DFT results

[DFT-r2SCAN] PbTiP2O8 (space group C2/c, #15): mean atomic volume = 13.3 Å³ per atom